Compound & Space group & System & Functional & Remark & Result \\
\hline
HBr-dosed m-HfO2(-111), initially clean, at an uptake of 10.7 HBr nm⁻² & - & removal of one surface atom as H2O(g), 1.31 nm² cell & r2SCAN+rVV10 & not checked against measurements; a rebuilt layer, which a real surface needn't reach; an upper bound & removal energy (at the easiest site found, with any ligands taken from the surface) 1.14 eV \\
rutile SnO2 & P4_2/mnm & point defect Ni_Sn, net spin 1 μB at charge +1 and 0 μB at charge 0 & HISS & - & mass-weighted displacement ΔQ between the charge states (+1/0) 2.99 amu^½ Å; largest displacement of an atom between the charge states (+1/0) 0.15 Å \\
α-cristobalite SiO2(101) with 4.9 single silanols per nm² & - & band of the O-H stretch of weakly hydrogen-bonded OH bonded to Si (the lower in wavenumber of 2 such; one mode per cell) at the reacting site before the step O-HfI3* + H2O → O-HfI2(OH)* + HI (earlier: HfI4 binds at O-H and loses I as HI), 1.6 nm² cell & PBEsol & not checked against measurements; rough, from few k-points & infrared intensity (per cell, summed over both in-plane directions) 490 km/mol \\
CuAl2 & I4/mcm & Mn-F pair (Mn on Cu's site and interstitial F), θ phase structure, 96-site supercell, 3.31 Å apart, sharing 1 host neighbour, F beside 2 Al & r2SCAN & - & change in the relaxation volume on pairing 0.1 Å³; largest displacement of a host atom 0.45 Å; shortest Mn-Cu distance 2.42 Å; displacement of Mn off the lattice site 0.04 Å; shortest F-Al distance 1.77 Å \\
bare AlN(10-10) & - & band of the antisymmetric C-H stretch of CH3 bonded to N (mixed with the C-H stretch of CH3 bonded to N; the 3rd highest in wavenumber of 3 such; 2 modes per cell) at the reacting site after the step Hf(NMe2)4 → Hf(NMe2)3* + NMe2*, 0.9 nm² cell & PBEsol & not checked against measurements; the product may have lower forms & infrared intensity (per cell, field normal to the surface) 34 km/mol \\
diffusion of the substitutional Mo–Al-vacancy pair along the Σ3 (112)[1-10] STGB of CsCl-type IrAl & - & - & r2SCAN & not checked against measurements; a path might leave an antisite behind; not relaxed in its magnetic state & migration barrier (along [11-1]) 3.83 eV; migration barrier in the easiest direction minus the bulk's -0.95 eV; migration barrier in the easiest direction minus the bulk's, plus the segregation energy -1.52 eV \\
amorphous mixed oxide of indium, gallium and zinc in the atomic proportions 2:3:1 & - & O atom (bonded to 2 In and 2 Ga; to 1 In and 2 Ga without the defect; 2.42 Å from the defect) at an O vacancy with one H 5.5 Å away (charge +1; as H on metal; the missing O was bonded to 1 In and 2 Ga; the metals nearest to the vacant site are Ga at 1.8 Å, Ga at 2.1 Å, In at 2.3 Å, Ga at 2.8 Å and Ga at 3.3 Å) & LAK on r2SCAN geometries & such values missed their lab check; a learned potential made the glass & quadrupole coupling C_Q of ¹⁷O 3.58 MHz \\
Cl at the coincidence interface of Ru(0001) with bcc Ta(110) & - & one solute atom per 0.76 nm², matched at 6:5 surface cells, rotated by 19.5°, Ta strained by 0.2% and -1.8% & RPBE & the same calculation in r2SCAN missed its lab check; an idealized interface, with no sites tried inside the Ta; the conductor would break within itself first & Rice-Wang change in the work of separation per solute atom (negative if embrittling) (solute on the Ta fracture surface) -5.45 eV \\
pristine cobalt (0001) substrate & - & Cl atom (in ClHSi; bonded to Si) of reacted SiH3Cl (split into ClH2Si (on Co) and H (on Co)), coverage 1.19 per nm² & r2SCAN ΔSCF on r2SCAN+rVV10 geometries & not checked against measurements; other products may be lower & core-level Cl 2p3/2 binding-energy shift (relative to Cl bonded to Si in gaseous SiH3Cl, after adding the adsorbate-free surface's work function) -1.82 eV; initial-state part of the Cl 2p3/2 shift (relative to Cl bonded to Si in gaseous SiH3Cl, after adding the adsorbate-free surface's work function) 0.78 eV; final-state (screening) part of the Cl 2p3/2 shift (relative to Cl bonded to Si in gaseous SiH3Cl, after adding the adsorbate-free surface's work function) -2.60 eV \\
AbC CaB-derived PtSSe/ZrS2 bilayer with the upper PtSSe layer translated by 5/6 of the long diagonal, Se-Pt-S from the bottom & - & sites lettered from the bottom, anions in capitals, strained to a common lattice, AbC AbC is at 1/3 & r2SCAN+rVV10 & not checked against measurements & energy relative to AbC AbC stacking 55.20 meV per unit cell; interlayer spacing between the facing atomic planes 3.435 Å; electrostatic potential step (vacuum above minus below) -612.5 mV \\
cleavage of the B–N bond between B(NH2)2 and NHB(NH2)2 by HF and H3O⁺ (aq), cluster model of BN & - & 3 further explicit waters, etchant at 1 mol/L, its parts already together, associative path & ωB97M-V/SMD//B3LYP-D4 & this method missed its lab check & electronic energy of the reactant complex relative to the separated reactants -119.3 kJ/mol; electronic energy of the first transition state relative to the separated reactants (B-F forms) -99.2 kJ/mol; electronic energy of the first intermediate relative to the separated reactants (adduct) -159.0 kJ/mol; electronic energy of the second transition state relative to the separated reactants (H transfer) -142.6 kJ/mol; electronic energy of the second intermediate relative to the separated reactants (adduct) -195.5 kJ/mol; electronic energy of the third transition state relative to the separated reactants (H transfer) -134.6 kJ/mol \\
bixbyite In2O3 & Ia-3 & Sn on In's site next to a vacancy of O, on the In site with 6 O neighbours at a mean 2.19 Å, net spin 1 μB at charge +2 and 0 μB at charge +1 & r2SCAN & one charge is never the lowest (negative U); the pair isn't bound at some charges; the host also self-traps holes; such barriers missed their lab check, and real ones can be far lower & classical capture barrier from the configuration-coordinate curves (hole capture at charge +1) 0.10 eV \\
a 3-atom Nb cluster on TiN(111), with a full layer of NH in the places of the next N & - & lowest form found, unreacted with the surface & PBEsol & the same calculation in r2SCAN+rVV10 missed its lab check; rests on an intact structure that is metastable against reacting with the surface; an idealized termination & binding energy per atom against isolated adatoms (positive if bound) 0.29 eV; energy to detach one atom as an isolated adatom 0.56 eV; energy per atom relative to the bulk metal 1.66 eV \\
amorphous In-Ga mixed oxide with a molar In-to-Ga ratio of 2:1 & - & O atom (bonded to 4 In; 3.15 Å from the defect) at interstitial H (charge -1; as a hydroxyl; nearest metals Ga at 2.3 Å, In at 2.4 Å, In at 2.5 Å, In at 2.7 Å and In at 2.8 Å) & HSE06 on r2SCAN geometries & such values missed their lab check; a learned potential made the glass; it may ionize in a larger cell; metals trap two of the electrons, and in HSE06 such forms are almost never as stable as charge +1 & quadrupole coupling C_Q of ¹⁷O 1.82 MHz \\
Ir(111) with one fcc-bound O atom per four top-layer Ir atoms (2×2 periodicity) & - & C atom (bonded to 2 H, N and C; C-N 1.39 Å, C-C 1.51 Å) of intact adsorbed SiH3(NEt2), coverage 0.98 per nm² & r2SCAN ΔSCF on r2SCAN+rVV10 geometries & not checked against measurements; at best metastable, as a reacted form is lower & core-level C 1s binding-energy shift (relative to C bonded to 2 H, N and C in gaseous SiH3(NEt2), after adding the adsorbate-free surface's work function) -0.86 eV; initial-state part of the C 1s shift (relative to C bonded to 2 H, N and C in gaseous SiH3(NEt2), after adding the adsorbate-free surface's work function) 2.32 eV; final-state (screening) part of the C 1s shift (relative to C bonded to 2 H, N and C in gaseous SiH3(NEt2), after adding the adsorbate-free surface's work function) -3.18 eV \\
amorphous InGaZnO4 with 6.9 OH per nm² & - & N atom (bonded to 2 C and Hf; N-C 1.45 Å, N-Hf 2.01 Å; one of 2 alike) of intact adsorbed Hf(NEtMe)4, coverage 0.43 per nm² & HSE06 ΔSCF on r2SCAN+rVV10 geometries & not checked against measurements; one small patch, and a learned potential made the glass; the surface is metastable, as it has a lower form; at best metastable, as a reacted form is lower & core-level N 1s binding-energy shift (relative to N bonded to 2 C and Hf in gaseous Hf(NEtMe)4) -0.18 eV \\
periclase (MgO) & - & point defect P_i, charge -1, no free-carrier scattering, 1e20 defects/cm³ & PBEsol (partly with r2SCAN force constants) + T-matrix and Boltzmann transport & the same calculation in r2SCAN missed its lab check on dopants that give free carriers; the defect's scattering is probably a little low & lattice thermal conductivity at 300 K (with only the defect's force-constant change, as if it had no mass) 30.8 W/(m K) \\
wurtzite ZnO & P63mc & Te on O's site, net spin 0 μB at charge +6 and 1 μB at charge +5 & HISS & the same atoms are lower as another defect; it has rearranged away from the named sites; one charge is never the lowest (negative U); an unsure charge correction; one vibration describes it poorly; such barriers missed their lab check, and real ones can be far lower & classical capture barrier from the configuration-coordinate curves (hole capture at charge +5) 0.24 eV \\
ferroelectric orthorhombic (Pca2_1) Hf0.5Zr0.5O2(111) sandwiched between short-circuited Rh(111) electrodes & - & 6 cation planes thick, ordered alloy, fcc Rh strained to fit the film, abrupt single-domain model, polarization counted from cubic fluorite, with 1/2 O added and 1/2 H added for each outermost cation at its top interface, polarized toward the top interface, at the interface that the polarization points away from & r2SCAN+rVV10 & not checked against measurements & distance from the film's outermost cations to the electrode's first plane 2.88 Å; buckling of the electrode's first plane 0.15 Å; Bader charge of the nearer half of the electrode 1.04 e/nm²; mean Bader charge of the film's outermost O -1.22 e; greatest height of the film's O beyond its outermost cations 1.00 Å \\
gaseous CuH(vtms) & - & name: hydrido(vinyltrimethylsilane)copper & binary-encounter-Bethe (BEB) theory on G0W0 levels//ωB97X-D3(BJ) & not checked against measurements & total electron-impact ionization cross section at 10 eV 0.256 Å²; total electron-impact ionization cross section at 12 eV 0.978 Å²; total electron-impact ionization cross section at 15 eV 2.88 Å²; total electron-impact ionization cross section at 20 eV 7.50 Å²; total electron-impact ionization cross section at 30 eV 14.3 Å²; total electron-impact ionization cross section at 50 eV 20.0 Å² \\
Ge(110) surface covered with adsorbed hydrogen & - & reaction GeH3SiH3(g) + H* → GeH3* + SiH4(g) (exchange with a surface group; the molecule's Ge atom gives one of its own H atoms to the leaving group, and takes the surface's) at a surface Ge atom, 1.36 nm² cell & HSE06-D3(BJ)//r2SCAN+rVV10 & not checked against measurements & adsorption energy before reaction (negative if bound) -0.36 eV; reaction energy (from the separated reactants to the separated products) -0.46 eV; reaction energy (from the separated reactants to the adsorbed products, before desorption) -0.68 eV; desorption energy of the gaseous product 0.22 eV \\
wurtzite AlN alloyed with Be and Ti at 4.17% and 4.17% of the cation sites, respectively & - & stress-free, one quasi-random Al44Be2Ti2N48 cell, single domain & LDA & the same calculation in r2SCAN+rVV10 missed its lab check & piezoelectric constant d33 6.8 pm/V; piezoelectric constant d31 -2.7 pm/V; piezoelectric constant d15 -2.8 pm/V; piezoelectric constant d33,f of a clamped film (along c) 4.95 pm/V \\
H_i near the SiO2/4H-SiC(11-20) interface & - & 1.5 Å into the 4H-SiC from interface 1, bonded to 1 C + 1 Si at charge +1, bonded to 2 Si at charge -1 & HSE06 & one site in one model; a metastable level; this method missed its lab check & transition level above valence band of 4H-SiC (+1/0) 2.11 eV; transition level below conduction band of 4H-SiC (+1/0) 1.02 eV; transition level above valence band of amorphous SiO2 (+1/0) 4.51 eV; transition level below conduction band of amorphous SiO2 (+1/0) 2.96 eV; transition level above valence band of 4H-SiC (0/-1) 1.81 eV; transition level below conduction band of 4H-SiC (0/-1) 1.33 eV \\
(N2)_i in a-InGaO (In:Ga = 1:5) & - & mean over sites beside voids & HSE06 (relaxed in HSE06) & a learned potential made the glass; not checked against measurements; a lower hop is often missed; one hop doesn't show how mobile it is & lowest single-hop barrier (charge 0, N2 moves to another place) 2.00 eV \\
SiO2 on silicon(001) strained 1.5% in biaxial tension & - & Si atom (bonded to 3 Si at 2.37 to 2.48 Å; 2.1 Å from the defect's centre; 8.6 Å into the Si from the interface) at a Si vacancy (charge +1; spin moment 1 μB; 7.6 Å into the Si from the interface) in a stack & r2SCAN ΔSCF on HSE06 geometries & atoms' shifts narrowly missed their lab check; one small model of the interface; the mean of any spin-split line; the frozen core made Si's shifts 12% too large in test molecules & core-level Si 2p binding-energy shift (relative to the same atom without the defect) 0.45 eV \\
Si(100)-(2×1), with one Cl on each dimer atom & - & one impact of a neutral 75 eV Ar atom, incident along the normal, aimed at a point 0.1 Å from the middle of the widest gap between the top atoms, on a line that passes 1.90 Å from Si 1.2 Å below the top and 0.15 Å from Si 2.5 Å below the top, slab at 0 K, depths below the host's highest atom, negative above it & r2SCAN molecular dynamics & one trajectory, not a mean & kinetic energy of the slab (at 523.4 fs) 2.93 eV \\
amorphous mixed oxide of indium, gallium and zinc in the atomic proportions 3:2:1 & - & In atom (bonded to 6 O; 3.04 Å from the defect) at interstitial H (charge +1; as a hydroxyl; nearest metals In at 2.6 Å, In at 2.6 Å, Ga at 2.6 Å, Ga at 2.7 Å and In at 3.0 Å) & HSE06 on r2SCAN geometries & such values missed their lab check, which had only other elements; a learned potential made the glass & quadrupole coupling C_Q of ¹¹⁵In 93 MHz \\
Ni2Al3 & P-3m1 & cleavage along the (10-10) plane, D513 structure, cut between atomic planes 1.16 Å apart, with Al outermost on one side and Ni and Al on the other, reconstructed in a cell of 6.30 × 6.30 Å at 101° & PBEsol on rescaled r2SCAN geometries & not checked against measurements & relaxed work of separation (both faces together, for the lowest structure found in r2SCAN) 3.85 J/m² \\
an antiparallel bilayer of GaSe-type InS on ZrSe2 with its upper layer shifted 1/6 of the cell's long diagonal from AbC CbbC stacking & - & sites lettered from the bottom, anions in capitals, strained to a common lattice, AbC AccA is at 1/3 & r2SCAN+rVV10 & not checked against measurements & energy relative to AbC AccA stacking 50.16 meV per unit cell; interlayer spacing between the facing atomic planes 3.435 Å; electrostatic potential step (vacuum above minus below) 53.2 mV \\
non-crystalline LaAlO3 & - & reaction Al-O + HF → Al-F + H-O of one molecule with one Al-O bond, at one 1.78 Å bond picked for a low transition state, with the attacked Al bonded to 4 O, and the leaving O to 3 Al and 1 La at angles of 91°, 92° and 175° to the bond & PBE0-D3(BJ) on r2SCAN+rVV10 geometries & a learned potential made the glass; the molecule falls apart with no barrier; the attacked bond doesn't fully break & calculated gap of the cell at Γ (in the product) 6.08 eV \\
Co35Ta65 (amorphous) & - & melt-quenched, begun with parallel moments, atoms at rest & r2SCAN + Kubo-Greenwood on PBEsol geometries & the same calculation in PBEsol missed its lab check on glasses; this functional tends to overestimate metals' moments; a learned potential made the glass & residual resistivity of one spin channel alone (spin parallel to the starting moments) 290 μΩ cm; residual resistivity of one spin channel alone (spin antiparallel to the starting moments) 310 μΩ cm \\
ZrSiO4 & I41/amd & vacancy of Si next to interstitial H, charge -3, C1 but nearly Cs symmetry & HSE06 at r2SCAN's lattice & - & bond length H-O (at the defect) 0.975 Å; distance H···O (to the nearest acceptor that the defect's H faces) 2.082 Å \\